Simulation summary

Zn2Eu3Sb3O14 in #166 was studied in r²SCAN, where its Sb 5s orbital occupancy per atom equals 0.7, its occupied Sb 5s band center relative to the valence band maximum equals -8.40 eV, its Sb 5p orbital occupancy per atom equals 1.1, its occupied Sb 5p band center relative to the valence band maximum equals -5.14 eV, its O 2p orbital occupancy per atom equals 5.0 and its occupied O 2p band center relative to the valence band maximum equals -2.74 eV.

Ni4HfSc2Si4 in #71 was studied in r²SCAN, where its Sc 3d orbital occupancy per atom equals 2.0, its occupied Sc 3d band centre relative to EF equals -2.43 eV, its Hf 5d orbital occupancy per atom equals 3.3, its occupied Hf 5d band centre relative to EF equals -2.64 eV, its Ni 3d orbital occupancy per atom equals 8.9 and its occupied Ni 3d band centre relative to EF equals -2.34 eV.

Within r²SCAN, BaCaCuGe2Si in Fmmm is found to have a Ge 4p orbital occupancy per atom of 3.5, an occupied Ge 4p band centre relative to EF of -2.54 eV, a Si 3p orbital occupancy per atom of 3.4 and an occupied Si 3p band centre relative to EF of -2.83 eV.

Within r²SCAN+rVV10, PbAcO2Cl in I4mm is found to have a Pb 6s orbital occupancy per atom of 1.7, an occupied Pb 6s band center relative to the valence band maximum of -5.31 eV, a Pb 6p orbital occupancy per atom of 1.1, an occupied Pb 6p band center relative to the valence band maximum of -2.23 eV, an Ac 6d orbital occupancy per atom of 1.2 and an occupied Ac 6d band center relative to the valence band maximum of -2.49 eV.